Simulation summary

When Pd substituting for Si (Pd_Si) in α-Si3N4 [No. 159] (Wyckoff position 6c, coordinated by 4 N at an average distance of 1.74 Å) is calculated with HSE, the distance from the Pd atom to its nearest neighbour, N (charge +1) is 1.84 Å, the displacement of the Pd atom from the lattice site (charge +1) is 0.33 Å, the distance from the Pd atom to its nearest neighbour, N (charge 0) is 1.89 Å, the displacement of the Pd atom from the lattice site (charge 0) is 0.31 Å, the distance from the Pd atom to its nearest neighbour, N (charge -1) is 1.95 Å and the displacement of the Pd atom from the lattice site (charge -1) is 0.36 Å. When Pd substituting for Ga (Pd_Ga) in GaN is calculated with DD-RSH-CAM, the distance from the Pd atom to its nearest neighbour, N (charge +2) is 1.96 Å, the displacement of the Pd atom from the lattice site (charge +2) is 0.06 Å, the distance from the Pd atom to its nearest neighbour, N (charge +1) is 1.94 Å, the displacement of the Pd atom from the lattice site (charge +1) is 0.03 Å, the distance from the Pd atom to its nearest neighbour, N (charge 0) is 2.08 Å and the displacement of the Pd atom from the lattice site (charge 0) is 0.01 Å.